Computed values

crystal; space group; case; theory; remark; A(¹³C) principal value (smallest in magnitude) [MHz]; ¹³C hyperfine principal value A_2 (intermediate in magnitude) [MHz]; largest-magnitude principal value of the ¹³C hyperfine tensor [MHz]; core-polarization contribution to the ¹³C isotropic hyperfine coupling constant [MHz]
4H-silicon carbide; -; interstitial Co atom, 4H polytype, charge 0, spin 1/2, about Cs symmetry, nucleus: C with 4 Si at 1.82 to 1.99 Å and 1 Co at 1.98 Å, 1.98 Å from the atom with the most spin, mean of 2 alike; hybrid DFT (HSE06); this charge is never the stable one; 0.30; -5.58; 13.5; -6.72
C; Fd-3m; Ti on C's site, charge -1, spin 1/2, about D2d symmetry, nucleus: C with 4 C at 1.52 to 1.54 Å, 5.06 Å from the atom with the most spin, mean of 8 alike; hybrid DFT (HSE06); -; 1.81; 1.87; 2.12; 0.08
α-quartz SiO2; P3221; As on Si's site next to C on O's site, charge 0, spin 1/2, about C1 symmetry, nucleus: C with 1 O at 1.35 Å, 1 Si at 1.85 Å and 1 As at 1.89 Å, part of the defect and with the most spin; hybrid DFT (HSE06); -; 15.5; 19.5; 219; -78.0
β-gallium(III) oxide; -; substitutional C impurity at the O site neighboring an O vacancy, charge +1, spin 1/2, on the O site with 3 Ga at a mean 1.91 Å and the O site with 4 Ga at a mean 2.01 Å, about Cs symmetry, nucleus: C with 3 Ga at 1.91 to 1.94 Å, part of the defect and with the most spin; hybrid DFT (HSE06); this charge is never the stable one; 46.3; 46.9; 253; -80.7
diamond cubic silicon; Fd-3m; C on a lattice site neighboring an interstitial C atom, charge -1, spin 1/2, about C2v symmetry, nucleus: C with 1 C at 1.44 Å and 2 Si at 1.89 Å, part of the defect and with the most spin; hybrid DFT (HSE06); -; 13.8; 15.7; 178; -64.5